Simulation summary

| Formula | System | Method | Remark | Result |
|---|---|---|---|---|
| Ti-substituted Pca2₁ ZrO2, 6.25% of cation sites | (111) epitaxial film, biaxial strain of +1%, alloy modelled by one Zr30Ti2O64 SQS, spatially uniform switching by oxygen transit through the metal planes, via Pbcm | r2SCAN | not checked against measurements | switching barrier 147.6 meV per formula unit; energy of the reversed state relative to the start, with the dopants left in place 3.2 meV per formula unit; spontaneous polarization (half the charge switched along c) 73.7 μC/cm² |
| La–Ce co-doped polar o-phase Hf0.5Zr0.5O2 (Pca2_1) with La on 6.25% and Ce on 3.12% of cation sites, compensated by vacancies on 1.56% of O sites | σ = 0, Zr15Hf14La2CeO63 SQS (one configuration), monodomain, direction 1 = longest axis, direction 3 = +P defined from the fluorite structure | r²SCAN+rVV10 | not checked against measurements | elastic constant C11 350 GPa; elastic constant C22 364 GPa; elastic constant C33 369 GPa; elastic constant C23 127 GPa; elastic constant C13 116 GPa; elastic constant C12 138 GPa |
| HfCp(NMe2)3 adsorbed on bare AlN(10-10) | adsorbed without dissociation, 0.59/nm² | r²SCAN+rVV10 | partly dissociated, with a bond stretched by over 18%; at best metastable, as a reacted form is lower in r2SCAN+rVV10 | shortest bond from adsorbate Hf to surface N 2.18 Å; shortest bond from adsorbate C to surface Al 2.21 Å; shortest bond from adsorbate N to surface Al 1.91 Å; largest change in Hf-C bond length on adsorption 2.182 Å; largest change in Hf-N bond length on adsorption 0.233 Å; largest change in C-C bond length on adsorption 0.061 Å |
| splitting of the silicon model compound Si(OH)3-SiH3 at the Si-Si bond by the OH⁻ anion in water | no further explicit waters, etchant at 1 mol/L, associative path | r²SCAN-D4/SMD//B3LYP-D4 | this method missed its lab check; with so few waters the separated reactants lie too high, so the etchant seems too reactive | Gibbs energy of the reactant complex relative to the separated reactants (25 °C) -64.9 kJ/mol; Gibbs energy of the first transition state relative to the separated reactants (Si-O forms, 25 °C) -7.0 kJ/mol; Gibbs energy of the first intermediate relative to the separated reactants (adduct, 25 °C) -42.1 kJ/mol; Gibbs energy of the second intermediate relative to the separated reactants (with the bond broken and a new group on the center, 25 °C) -84.3 kJ/mol; Gibbs energy of the third transition state relative to the separated reactants (H transfer, 25 °C) -83.2 kJ/mol; Gibbs energy of the product complex relative to the separated reactants (25 °C) -146.9 kJ/mol |